Calculated properties

1. CH$_3$CHCH$_3$* → CH$_3$CHCH$_2$* + H* on Al/Cu-terminated θ-CuAl$_2$(101): r²SCAN+rVV10//rev-vdW-DF2 (remark: the same calculation in rev-vdW-DF2 missed its lab check) barrier height from the adsorbed reactant to the transition state 1.52 eV
2. dissociation of adsorbed Ir(CH$_2$CH)(acac) into adsorbed Ir(CH$_2$CH) and adsorbed acetylacetonate on the (100) surface of Ir, acac: acetylacetonate: optB88-vdW//rev-vdW-DF2 (remark: the same calculation in rev-vdW-DF2 missed its lab check) barrier height from the adsorbed reactant to the transition state 0.78 eV
3. the reaction Co(iPr-dad)2* → Co(iPr-dad)* + iPr-dad* on Co/Si-terminated CoSi2(110), iPr-dad: 1,4-diisopropyl-1,4-diazabutadiene: optB88-vdW//rev-vdW-DF2 (remark: the same calculation in rev-vdW-DF2 missed its lab check) barrier height from the adsorbed reactant to the transition state 0.73 eV, energy of the activated complex relative to the reactant in the gas phase -1.14 eV
4. reaction Rh(acac)(cod)* → Rh(cyclo[CH2CH2CHCHCH2CHCHCH])(acac)* + H* on Rh(111) precovered with 23.5 B per nm², 1.57 nm² cell, acac: acetylacetonate, cod: 1,5-cyclooctadiene: RPBE//rev-vdW-DF2 (remark: the surface itself rearranges; an adsorbed state may be short-lived; the layer has a lower arrangement that the search missed; the search may have missed a lower arrangement of the layer) barrier height from the adsorbed reactant to the transition state 2.01 eV
5. reaction HCOOH* → HCO* + OH* on Ru(10-15) precovered with 1.2 dmpd per nm², 1.69 nm² cell, dmpd: 2,4-dimethylpentadienyl: RPBE//rev-vdW-DF2 barrier height from the adsorbed reactant to the transition state 0.47 eV, transition-state energy relative to the separately adsorbed products 1.26 eV
6. PH$_2$* dissociation to PH* + H* at the (111) surface of copper: RPBE//rev-vdW-DF2 barrier height from the adsorbed reactant to the transition state 0.64 eV
7. reaction Al(dmap)Cl* → AlCl* + dmap* on Al/Cu-terminated η2-CuAl(001) (axes b < c < a), dmap: 1-dimethylamino-2-propoxide: RPBE//rev-vdW-DF2 (remark: DFT didn't follow the whole path) barrier height from the adsorbed reactant to the transition state 1.31 eV
8. H transfer from adsorbed CH$_3$N(CH$_3$)CH$_2$C(CH$_3$)O to the Ni/Si-terminated NiSi(010) surface (unit cell with b < a < c) to give CH$_3$N(CH$_3$)CH$_2$C(CH$_2$)O* and H*: RPBE//rev-vdW-DF2 barrier height from the adsorbed reactant to the transition state 1.40 eV, energy of the activated complex relative to the reactant in the gas phase 0.22 eV